DFT results

RuPd2NiGe2 (P-4m2) / HISS (remark: without LO-TO splitting) / highest Γ-point phonon frequency: 300 1/cm
CaNiPb (P4/nmm) / GGA-PBEsol (remark: without LO-TO splitting) / highest Γ-point phonon frequency: 180 1/cm
Ba2ScAuO4 (P4/mmm) / GGA-PBEsol (remark: without LO-TO splitting) / highest Γ-point phonon frequency: 688 1/cm
Ba2GeSe4 (Ama2) / r²SCAN (remark: without LO-TO splitting) / highest Γ-point phonon frequency: 278 1/cm
Fe8Co2AlSn (I4/mmm) / r²SCAN (remark: without LO-TO splitting) / highest Γ-point phonon frequency: 322 1/cm
Ti2MnRu (Fm-3m) / r²SCAN (remark: doubtful; without LO-TO splitting) / highest Γ-point phonon frequency: 283 1/cm
Cs2ZrCl6 (P-3m1), +1.5% uniaxial strain along [1-100] / r²SCAN (remark: without LO-TO splitting) / highest Γ-point phonon frequency: 319 1/cm
LiBaOH (P4/nmm) / LDA (remark: without LO-TO splitting) / highest Γ-point phonon frequency: 914 1/cm